{"formula": "Ag2InAlTe4", "sg": "I-4", "xc": "r2SCAN+rVV10", "electron density-of-states effective mass [m0]": 0.12, "300 K effective density of conduction-band states NC [cm^-3]": 1e+18, "energy separation to the next conduction band [eV]": 1.16, "effective mass (holes) [m0]": 0.61, "hole DOS mass mdh [m0]": 0.83, "300 K effective density of valence-band states NV [cm^-3]": 1.9e+19}
{"formula": "SrBiCuOSe2", "sg": "P21/m", "xc": "HSE06", "calculated smallest direct gap [eV]": 2.00, "calculated energy gap including spin-orbit interaction [eV]": 1.40, "calculated min. direct gap (incl. SOC) [eV]": 1.55}
{"formula": "Ho₂O₂(CN₂)", "sg": "P3̄m1, No. 164", "xc": "r²SCAN", "effective mass of electrons [m0]": 0.72}
{"formula": "Y₂NiPtBi₂", "sg": "Pm, No. 6", "xc": "r²SCAN", "number of electrons in occupied 6s states per Bi atom": 1.6, "band center ε_6s − EF of occupied Bi states [eV]": -11.74, "number of electrons in occupied 6p states per Bi atom": 3.7, "band center ε_6p − EF of occupied Bi states [eV]": -3.41}
{"formula": "Ca3Pd2Au", "sg": "Cmmm", "xc": "r²SCAN", "imaginary part of the interband dielectric function at 3 eV": 4.3, "imaginary part of the interband dielectric function at 5 eV": 4.2}
{"formula": "K₂CeU₂Se₆", "sg": "C2/m, No. 12", "xc": "r2SCAN+rVV10", "saturation magnetization [T]": 0.19}
{"formula": "MgVO₂", "sg": "Fd3̄m, No. 227", "xc": "r2SCAN+U", "Pugh's ductility index (B/G)": 1.49, "longitudinal wave velocity [km s⁻¹]": 8.51, "shear-wave speed cs [km s⁻¹]": 5.07, "average speed of sound [km s⁻¹]": 5.61, "Debye temperature TD [K]": 784, "minimum phonon thermal conductivity [W/(m K)]": 2.3}
{"formula": "LaScPd2", "sg": "P4/mmm", "xc": "r²SCAN", "ρλ along the worst axis [×10⁻¹⁶ Ω m²]": 11.2}
{"formula": "C₂₀H₁₂Cl₂N₂Pd", "sg": "P1̄, No. 2", "xc": "r2SCAN+rVV10", "shortest H–C bond length [Å]": 1.08, "C–C nearest-neighbor distance [Å]": 1.21, "shortest N–C bond length [Å]": 1.34, "shortest N–Pd bond length [Å]": 2.00, "shortest Pd–Cl bond length [Å]": 2.33}
{"formula": "Tl₂AgPdF₆", "sg": "I4/m, No. 87", "xc": "r²SCAN", "number of electrons in occupied 4d states per Pd atom": 8.1, "band center ε_4d − EF of occupied Pd states [eV]": -3.14, "number of electrons in occupied 2p states per F atom": 5.6, "band center ε_2p − EF of occupied F states [eV]": -4.64}
{"formula": "Rb₃Pt₂O₄", "sg": "Cmcm, No. 63", "xc": "r²SCAN", "electron density-of-states effective mass [m0]": 15, "300 K effective density of conduction-band states NC [cm^-3]": 1.5e+21, "energy distance to the next-lowest conduction band with the same spin orientation [eV]": 2.39, "effective mass (holes) [m0]": 6.5, "hole DOS mass mdh [m0]": 6.5, "300 K effective density of valence-band states NV [cm^-3]": 4.1e+20}
{"formula": "LiY₃Tl₄", "sg": "R3̄m, No. 166", "xc": "r²SCAN", "imaginary part of the interband dielectric function at 3 eV": 11, "imaginary part of the interband dielectric function at 5 eV": 6.5}
{"formula": "NbPt₁₂Al₃", "sg": "P4/mmm, No. 123", "xc": "r²SCAN", "imaginary part of the interband dielectric function at 0.5 eV": 32, "imaginary part of the interband dielectric function at 0.75 eV": 31, "imaginary part of the interband dielectric function at 1 eV": 30, "imaginary part of the interband dielectric function at 1.25 eV": 33, "imaginary part of the interband dielectric function at 1.5 eV": 34, "imaginary part of the interband dielectric function at 2 eV": 36}
{"formula": "Ba₃Ca₃Ag₄", "sg": "Amm2, No. 38", "xc": "r²SCAN", "imaginary part of the interband dielectric function at 0.5 eV": 75, "imaginary part of the interband dielectric function at 0.75 eV": 46, "imaginary part of the interband dielectric function at 1 eV": 32, "imaginary part of the interband dielectric function at 1.25 eV": 22, "imaginary part of the interband dielectric function at 1.5 eV": 15, "imaginary part of the interband dielectric function at 2 eV": 7.7}
{"formula": "Hf2GaGe", "sg": "P21/m", "xc": "r²SCAN", "plasma frequency [eV]": 4.02, "rms electron group velocity at EF [×10⁵ m/s]": 5.76, "ρ·λ [×10⁻¹⁶ Ω m²]": 17.9, "minimum unscreened plasma frequency [eV]": 3.03, "max. plasma freq. [eV]": 5.27, "ρ0λ along the best axis [×10⁻¹⁶ Ω m²]": 10.3}
{"formula": "La₂BiH₃", "sg": "C2/m, No. 12", "xc": "r²SCAN", "number of electrons in occupied 5d states per La atom": 1.9, "number of electrons in occupied 4f states per La atom": 0.2, "centroid of the occupied La 4f PDOS (E_VBM = 0) [eV]": -1.92, "number of electrons in occupied 6s states per Bi atom": 1.6, "centroid of the occupied Bi 6s PDOS (E_VBM = 0) [eV]": -10.03, "number of electrons in occupied 6p states per Bi atom": 3.7}
{"formula": "LaSc₂Fe", "sg": "P4/mmm, No. 123", "xc": "r²SCAN", "saturation magnetization [T]": 0.074, "spin polarisation at the Fermi level [%]": -31}
{"formula": "Ba₃BiRu₂O₉", "sg": "P3̄m1, No. 164", "xc": "r²SCAN", "g(EF) [per eV per atom]": 0.20}
{"formula": "Ca3Ru2Zn9", "sg": "Immm", "xc": "r²SCAN", "reflectivity at 450 nm [%]": 59, "reflectivity at 550 nm [%]": 59, "reflectivity at 633 nm [%]": 61, "reflectivity at 650 nm [%]": 62}
{"formula": "Cs₂BaP₂O₆", "sg": "R3̄m, No. 166", "xc": "r²SCAN", "electron effective mass in the ab plane [m0]": 0.61, "electron effective mass along the c axis [m0]": 0.53}
{"formula": "PuZrN₂Te", "sg": "P2₁/m, No. 11", "xc": "r²SCAN", "mean atomic volume [Å^3/atom]": 19.6}
{"formula": "K3AgH4", "sg": "Imm2", "xc": "r2SCAN shifted to the HSE06 gap", "photon energy hν at the 1 per micron onset of direct absorption [eV]": 3.10, "calculated absorption onset energy minus bandgap [eV]": 0.07, "photon energy hν at the 10 per micron onset of direct absorption [eV]": 3.54, "direct optical absorption coefficient α at λ = 589 nm [per μm]": 0.00, "theoretical maximum power conversion efficiency of a 0.5 μm thick solar cell from direct absorption [%]": 3.4}
{"formula": "Nb₂S", "sg": "C2/m, No. 12", "xc": "r²SCAN", "imaginary part of the interband dielectric function at 0.5 eV": 80, "imaginary part of the interband dielectric function at 0.75 eV": 54, "imaginary part of the interband dielectric function at 1 eV": 43, "imaginary part of the interband dielectric function at 1.25 eV": 33, "imaginary part of the interband dielectric function at 1.5 eV": 29, "imaginary part of the interband dielectric function at 2 eV": 22}
{"formula": "Sc3TiFe8", "sg": "R3m", "xc": "r²SCAN", "saturation magnetization [T]": 0.92, "spin polarisation at the Fermi level [%]": 47}
{"formula": "C₁₁H₁₃Cl₂N₃OPt", "sg": "P1̄, No. 2", "xc": "r2SCAN+rVV10", "mean Bader atomic volume of nitrogen [Å^3]": 11.2, "mean Bader atomic volume of hydrogen [Å^3]": 6.0, "mean Bader atomic volume of platinum [Å^3]": 20.4, "mean Bader atomic volume of carbon [Å^3]": 10.3, "mean Bader atomic volume of oxygen [Å^3]": 19.4, "mean Bader atomic volume of chlorine [Å^3]": 30.0}
{"formula": "Rb₂KTl₃F₆", "sg": "C2/m, No. 12", "xc": "r2SCAN shifted to the HSE06 gap", "refractive index at 589 nm at 34° to the c axis": 1.74, "refractive index at 589 nm in a direction 48° from the a axis": 1.79, "real part of the refractive index for E ∥ b at 589 nm": 1.79}
{"formula": "Sc₆MgNi₅", "sg": "Cmmm, No. 65", "xc": "r²SCAN", "zz component of the Mg electric-field-gradient tensor in its principal axis system [×10²¹ V/m²]": 0.24, "EFG asymmetry parameter η at the Mg site": 0.06, "Mg NQCC (absolute value) [MHz]": 1.16, "frequency of the uppermost Mg NQR line [MHz]": 0.349}
{"formula": "ZnNiGeO₄", "sg": "Cmcm, No. 63", "xc": "r2SCAN+U", "mean Bader atomic volume of zinc [Å^3]": 10.1, "mean Bader atomic volume of nickel [Å^3]": 8.9, "mean Bader atomic volume of germanium [Å^3]": 7.7, "mean Bader atomic volume of oxygen [Å^3]": 12.2}
{"formula": "Ti₂Mo₄Ge₃C₃", "sg": "C2/c, No. 15", "xc": "r²SCAN", "Ti 3d partial density of states at the Fermi level per eV per Ti atom": 0.67, "Mo 4d partial density of states at the Fermi level per eV per Mo atom": 0.99, "Ge 4s partial density of states at the Fermi level per eV per Ge atom": 0.029, "Ge 4p partial density of states at the Fermi level per eV per Ge atom": 0.27, "C 2p partial density of states at the Fermi level per eV per C atom": 0.11}
{"formula": "trititanium pentaoxide (Ti₃O₅)", "sg": "P2/c, No. 13", "xc": "r2SCAN+U", "ΔE to next VB (same spin) [eV]": 0.00}
{"formula": "TiV₅Au₂", "sg": "P4̄m2, No. 115", "xc": "r²SCAN", "L*": 82, "CIE 1976 a* coordinate": -1, "color parameter b*": 4, "chroma (C*ab)": 4}
{"formula": "W3Mn20C6", "sg": "R-3m", "xc": "r²SCAN", "zz component of the C electric-field-gradient tensor in its principal axis system [×10²¹ V/m²]": 0.58, "EFG asymmetry parameter η at the C site": 0.77}